We ran r²SCAN on substitutional silver on the indium site (Ag_In) in LaNi₂In in Pmma, No. 51 (1 out of 8) and found that its average DOS within approximately ±0.4 eV of the Fermi level is 0.662 states/eV per atom.
We ran SG4 on Mg₂AuGaSe₄ in I4̄2m, No. 121 (remark: doubtful: it includes the strain energy of another functional's geometry) and found that its enthalpy of formation is -0.69 eV/atom.
We ran GAM on substitutional zinc on the aluminum site (Zn_Al) in YCu₂Al₃ in P6/mmm, No. 191 (1 out of 18) (remark: doubtful: it includes the strain energy of another functional's geometry) and found that its substitution energy E_sub is 0.00 eV.
We ran LDA on the (101̄0) facet of Sc₄AgZn₂Al in R3̄m, No. 166 (6.8 Å thick film) and found that its average DOS within approximately ±0.2 eV of the Fermi level is 1.146 states/eV per atom.
When the (110) facet of TiRhCuSn in F4̄3m, No. 216 (6.6 Å thick film) is calculated with r²SCAN, the avg. NN distance rNN is 2.604 angstrom, the distance between the top and bottom atomic planes of the slab is 4.876 angstrom and the min. internuclear distance is 2.537 angstrom.
We ran HSE06 on a (100) film of TiNi₂Al₅ (slab thickness of about 8 Å, surface indexed in the ordered cell) and found that its theoretical bandgap energy is 0.00 eV.
In the lab, HfO2 (monoclinic, P21/c) shows a formation enthalpy of -1113 kJ/mol (298 K). We ran HSE06 on HfO₂ in Pbcn, No. 60 and found that its enthalpy of formation is -3.62 eV/atom.
When Ge₄C in P1̄, No. 2 is calculated with HSE03, the average DOS within approximately ±0.4 eV of the Fermi level is 0.043 states/eV per atom.
We ran MACE-MPA-0+D3(BJ) (machine-learned potential) on substitutional rubidium on the barium site (Rb_Ba) in Ba₂PbB₆O₁₂ in R3̄, No. 148 (1 out of 4) and found that its substitution energy E_sub is 3.44 eV.
When a sheet of Y₂CBr₂ in R3̄m, No. 166 (layer count 3) is calculated with optB88-vdW, the VBM depth below vacuum is 6.07 eV.
When Hg4Sr3ZnO8 in R-3m is calculated with r²SCAN, the enthalpy of formation is -1.57 eV/atom.
When substitutional sodium on the strontium site (Na_Sr) in Sr₂PdGa₁₀ in I4/mmm, No. 139 (1 out of 4) is calculated with HSE06, the average DOS within approximately ±0.4 eV of the Fermi level is 0.239 states/eV per atom.